r2SCAN+rVV10 gives tetrakis(ethylmethylamido)hafnium adsorbed on a full inhibitor layer of aniline (bound by aniline + OH* → C6H6N* + H2O; 4.2 per nm²), less one molecule per cell, on a-HfO₂ with an OH site density of 6.7 sites/nm² (1.19 nm² cell) (remark: crowded by its periodic images; one patch of a glass that a learned potential made) a shortest H···H distance between the molecule and an inhibitor of 2.03 Å, a precursor Hf height relative to the top of the undisturbed layer (highest heavy atom) of 1.1 Å and an adsorbate net charge from Bader analysis of -0.01 e.
PBE0-D3(BJ)//ωB97X-D3(BJ) predicts that the gas-phase dissociation Hf(MeCp)(NMe2)3 → Hf(NMe2)3 + MeCp (remark: not checked against measurements) has a ΔE_diss(0 K) of 4.16 eV.
ωB97M-V without VV10//ωB97X-D3(BJ) predicts that gaseous Fe(CO)4(OH2) (name: aquatetracarbonyliron) has a net dipole moment of 4.10 D.
harmonic transition-state theory on RPBE//rev-vdW-DF2 predicts that the Langmuir–Hinshelwood step RuCl₂(CO)₃* + BH₂* → RuCl(CO)₃* + BH₂Cl* on Ru(0001) (remark: only an estimate, as no saddle converged) has a lg(kf/s⁻¹) at 200 °C, site-normalised, unit coverages of 5.8, a lg(kf/s⁻¹) at 300 °C, site-normalised, unit coverages of 6.9, a lg(kf/s⁻¹) at 400 °C, site-normalised, unit coverages of 7.7 and a log10 of the reverse rate constant in s⁻¹ at 300 °C, per site at unit coverages of 5.7.
CCSD(T)//ωB97X-D3(BJ) predicts that the gas-phase dissociative electron attachment e⁻ + SnH3(OiPr) → SnH3⁻ + OiPr (remark: not checked against measurements) has a thermodynamic threshold energy at 0 K of 1.56 eV.
ωB97X-D3(BJ) predicts that gaseous MoH2F2⁻ (quartet, anion of: difluorodihydridomolybdenum) (remark: a ground state's spin is unsure) has a zero-point energy of 0.387 eV, a lowest harmonic vibrational frequency of 106 1/cm and a highest vibrational frequency in the harmonic approximation of 1788 1/cm.
RPBE ΔSCF on r2SCAN+rVV10 geometries predicts that a Cl atom (bonded to 3 Mo of the surface; one of 4 alike) of reacted SnCl4 (split into Sn (on Mo) and 4 × Cl (on Mo)) on clean Mo(110) surface (coverage 0.89 per nm²) (remark: its lab check passed, but had no case like this; other products may be lower) has an EB(Cl 2p3/2) (EF = 0, calibrated to one experimental line) of 199.39 eV.
DFT (r2SCAN) gives an O atom (bonded to 1 Ga and 2 Zn; 2.77 Å from the defect) at an O vacancy (charge 0; the missing O was bonded to 1 In, 1 Ga and 2 Zn; nearest metals Ga at 1.7 Å, Zn at 1.7 Å, In at 1.8 Å, Zn at 2.3 Å and In at 3.4 Å) in amorphous 1:1:2 indium-gallium-zinc oxide (remark: such values missed their lab check; a learned potential made the glass) a NQCC C_Q for ¹⁷O of 3.89 MHz and an electric field gradient asymmetry parameter of 0.35.
ωB97M-V//ωB97X-D3(BJ) predicts that the gas-phase dissociation BO(OH)⁺ → B(OH) + O⁺ (remark: not checked against measurements) has a ΔE of dissociation at 0 K of 9.57 eV.
DFT (r2SCAN) predicts that a Zn atom (neighbours O at 2.00, 2.01, 2.02, 2.19 and 2.45 Å; H at 1.72 Å; nearest metal Ga at 2.95 Å; 1.72 Å from the defect) at interstitial H (charge 0; as H on metal; nearest metals Zn at 1.7 Å, Zn at 1.8 Å, Ga at 3.2 Å, Ga at 3.3 Å and Ga at 3.3 Å) in amorphous Ga-Zn oxide (Ga:Zn = 1:1) (remark: a learned potential made the glass; the structure isn't a minimum in HSE06; the isotropic part lacks core polarization; this form is never the stable one in HSE06) has an isotropic value of the ⁶⁷Zn hyperfine A tensor of -36.4 MHz, a zinc-67 principal hyperfine parameter A of smallest magnitude of -16.9 MHz, a principal ⁶⁷Zn hyperfine coupling constant of intermediate magnitude of -36.2 MHz and a ⁶⁷Zn hyperfine coupling Azz (largest-magnitude principal value) of -56.0 MHz.
HSE06-D3(BJ)//r2SCAN+rVV10 predicts that the reaction Cl* + BuSH → SBu* + HCl (BuSH = butanethiol) on Si(100)-(2×1), with one Cl on each dimer atom (1.18 nm² cell) (remark: r2SCAN+rVV10 missed its lab check on barriers; the saddle covers only part of the step) has an Ea from the adsorbed state of 0.66 eV and a ΔE‡ relative to the separated reactants of 0.28 eV.
r2SCAN+rVV10//rev-vdW-DF2 gives the reaction CH3N(CH3)CH2CHN(CH2)CH3* → CH3N(CH3)CH2CN(CH2)CH3* + H* on Al/Co-terminated CoAl(110) (remark: the same calculation in rev-vdW-DF2 missed its lab check; the slab's lower magnetic state isn't used) an intrinsic activation energy of the surface step, from the adsorbed reactant of 0.44 eV.